Calculated properties

| Formula | System | Theory | Remark | Result |
|---|---|---|---|---|
| the aqueous equilibrium [Hf(C5H7O2)(OH)3(H2O)] + C5H8O2 ⇌ [Hf(C5H7O2)2(OH)2(H2O)] + H2O | ligand, in any protonation state: acetylacetonate | PBE0-D3(BJ)/SMD//B3LYP-D4 with 12 explicit outer waters | not checked against measurements, and ωB97M-V/SMD's mean absolute error on binding constants is 2.5 log units | common logarithm of the reaction equilibrium constant at 25 °C 5.4 |
| addition of C₉H₇NO to [WO₃(OH)]⁻ in water to give [WO₂(C₉H₆NO)(OH)₂]⁻ | ligand, in any protonation state: 8-hydroxyquinolinate | ωB97M-V/SMD//B3LYP-D4 with 12 explicit outer waters | not checked against measurements, and ωB97M-V/SMD's mean absolute error on binding constants is 2.5 log units | common logarithm of the reaction equilibrium constant at 25 °C 9.1; standard free energy of reaction (ΔG°_r, 25 °C) -51.8 kJ mol⁻¹ |
| [Pt(OH)₄(H₂O)₂](aq) + C₂H₈N₂ ⇌ [Pt(C₂H₈N₂)(OH)₄](aq) + 2 H₂O | ligand, in any protonation state: ethylenediamine | ωB97M-V/SMD//B3LYP-D4 with 12 explicit outer waters | not checked against measurements, and ωB97M-V/SMD's mean absolute error on binding constants is 2.5 log units; a structure keeps a stray imaginary mode | common logarithm of the reaction equilibrium constant at 25 °C 26.7; standard free energy of reaction (ΔG°_r, 25 °C) -152.4 kJ mol⁻¹ |
| the aqueous equilibrium [Pt(OH)4(H2O)2] + C3H4O4 ⇌ [Pt(C3H2O4)(OH)2(H2O)2] + 2 H2O | ligand, in any protonation state: malonate | r2SCAN-D4/SMD//B3LYP-D4 with no outer waters | not checked against measurements, and ωB97M-V/SMD's mean absolute error on binding constants is 9.3 log units | common logarithm of the reaction equilibrium constant at 25 °C 10.6 |